Simulation summary

Compound  System  Theory  Closest tungsten–arsenic distance, charge state +1 [Å]  off-center displacement of W (charge state +1) [Å]  Closest tungsten–arsenic distance, charge state -1 [Å]  off-center displacement of W (charge state -1) [Å]
luzonite-type Ga0.75Al0.25As  tungsten atom occupying a gallium lattice site (W_Ga), chemically ordered alloy  r²SCAN  2.47  0.01  2.44  0.00